Simulation summary

At the r2SCAN level, the Cu$_{12}$Si (110) surface (Im$\bar{3}$) shows an E$_{surf}$ of 1.62 J m-2.
According to r2SCAN+U, Cr19O48 (P-1) (remark: the magnetic order is undecided) has a maximum atomic magnetic moment μ$_{max}$ of 2.27 Bohr magnetons, a magnetization of 0.07 T and an energy of the lowest non-ferromagnetic order relative to the ferromagnetic state of -3 meV per magnetic atom.
According to r2SCAN, CsSc$_{4}$S$_{6}$ (P2/m) has a net magnetization of 0.00 μ_B/atom.
According to r2SCAN+rVV10, AgIn3TeSe4 (P1) has a cell volume per atom of 29.2 Å³/atom.
At the rev-vdW-DF2 level, CuGaSe2 (P2/m) shows a calculated E$_{g}$ (freestanding monolayer) of 0.76 eV.
According to vdW-DF3-opt2, β-tin selenide has a ρ$_{calc}$ of 6.18 g/cm^3 and an energy relative to the most stable decomposition products of 7 meV/atom. When SnSe (orthorhombic distorted rock salt, Pnma) is measured, the density is 6.18 g/cm³ (300 K).
At the r2SCAN level, the (11-20) surface of RhPt3Sb4 (P-3m1) shows an electron work function of 4.76 eV.
According to r2SCAN, Cs$_{2}$Sc$_{9}$Te$_{12}$ (P$\bar{3}$1m) has a ρ$_{calc}$ of 4.94 g/cm^3, an energy relative to the most stable decomposition products of 4 meV/atom, a cohesive energy E$_{c}$ of 4.25 eV per atom and a density of states at the Fermi energy of 0.23 per eV per atom.